Computed values

compound, space group, functional, average electron effective mass [mₑ]
ZnGe2Se3, R3m, "r2SCAN+rVV10, without spin-orbit coupling", 0.27
TlGa3O6, Cm, r2SCAN meta-GGA, 0.22
GeSiAsH, Pnma, r2SCAN+D4, 0.33
TlMnF3, Pm-3m, r2SCAN meta-GGA, 0.49
Mn4Se3S, P-6m2, r2SCAN+rVV10, 0.84
KBiO2, C2/c, r2SCAN meta-GGA, 0.67
Th2RuPdBi2, P-4m2, r2SCAN+rVV10, 0.14
HgAs2O6, P-31m, r2SCAN meta-GGA, 0.24
SrTiN2, P4/nmm, r2SCAN meta-GGA, 0.33
CuTe2I, P2_1/c, r2SCAN+rVV10, 1.01
CrSBr, Pmmn, r2SCAN+rVV10, 0.67
Ca2PbO4, Pbam, r2SCAN meta-GGA, 0.41